Calculated properties

| Compound | Space group | Functional | Remark | Formation energy referenced to the C2/m phases of Pt5In and Pt5Sn [meV/atom] |
|---|---|---|---|---|
| Pt10InSn | C2/m | LDA | doubtful: it includes the strain energy of another functional's geometry | -3.034 |